First-principles data

At the HSE06 level, Te3SeO8 in P-1, triclinic (wavelength: 532) shows a 532 nm refractive index calculated with the HSE06 hybrid functional of 2.20 and an optical birefringence at a wavelength of 532 nm based on the HSE06 electronic structure of 0.077.